Computed values

formula  system  theory  mean basal-plane Born effective charge of Zn (⊥ c) [e]  mean Z*_33 of Zn (3 ∥ c) [e]  mean basal-plane Born effective charge of Li (⊥ c) [e]  mean Z*_33 of Li (3 ∥ c) [e]  mean basal-plane Born effective charge of Y (⊥ c) [e]  mean Z*_33 of Y (3 ∥ c) [e]
wurtzite ZnO co-doped with Li (8.33% of cation sites) and Y (8.33% of cation sites)  no applied stress, one SQS realization with cell contents Zn40Li4Y4O48  r²SCAN+rVV10  2.06  2.10  1.04  1.07  3.43  3.61